Simulation summary

At the r2SCAN level, body-centered tetragonal zinc oxide shows a formation enthalpy of -1.60 eV/atom. As measured, ZnO (zincite, P63mc) has a formation enthalpy of -348.28 kJ/mol, or -1.8048 eV/atom (298 K).
According to r2SCAN+U, Ba3Mn2ScO9 (P-3m1) has a magnetization of 0.43 T and a P(EF) of -100 %.
According to r2SCAN, Rb3Sc(OH)6 (R-3c) has a B/G ratio of 2.18, a speed of sound (longitudinal) of 3.69 km/s, a vt of 1.97 km/s, an average acoustic velocity of 2.20 km/s, a T_Debye of 276 K and an amorphous limit of the lattice thermal conductivity of 0.76 W m-1 K-1.
According to r2SCAN+rVV10, BaCaPdZn (R3m) has a Bader volume averaged over Ba sites of 39.4 Å^3, a Bader volume averaged over Ca sites of 31.4 Å^3, a Bader volume averaged over Pd sites of 34.6 Å^3 and a Bader volume averaged over Zn sites of 24.1 Å^3.
According to r2SCAN+rVV10, C6H5NS4 (P21/c) has a hole effective mass at 15° from [10−1] of 2.9 m0, a mh* along b of 3.1 m0 and a hole effective mass at 33° from the normal to the bc plane of 14 m0.
At the r2SCAN level, LiRh (P-6m2) shows a net magnetic moment μ of 0.00 μB/atom.
According to r2SCAN+U, Rb2TlPuCl6 (P21/c) has an average partial charge on rubidium by Bader partitioning of 0.88 e, an average partial charge on thallium by Bader partitioning of 0.76 e, an average partial charge on plutonium by Bader partitioning of 2.06 e and an average partial charge on chlorine by Bader partitioning of -0.76 e.
According to r2SCAN, Mg2MnNi2 (Immm) has a net magnetic moment μ of 0.83 μB/atom.